First-principles data

monoclinic (P21/c) ZrO2 with Ta on 3.12% of the cation sites and N on 1.56% of the anion sites, stress-free, one quasi-random Zr31TaO63N cell
functional: r2SCAN+rVV10
remark: not checked against measurements
bulk modulus K (VRH): 175 GPa
Hill-averaged shear modulus: 93 GPa

Hf0.5Zr0.5O2:Er (Pca2₁, 6.25% cation-site substitution, 1.56% of O sites vacant for charge balance), relaxed lattice parameters and positions (zero stress), one Hf15Zr15Er2O63 SQS, no configurational averaging
functional: DFT (LDA)
remark: not checked against measurements
bulk modulus K (VRH): 226 GPa
Hill-averaged shear modulus: 106 GPa